Simulation summary

At the HSE06+D3(BJ) level, Zr<sub>2</sub>TaS<sub>5</sub>Te (Cm) (-0.5% isotropic strain within the (001) plane) shows a volume of 21.3 Å³/atom.
According to PET-OMat-S (machine-learned potential), the Y-Au-Al compound YAu<sub>5</sub>Al<sub>2</sub> (I4/mmm) has a volume of 18.4 Å³/atom.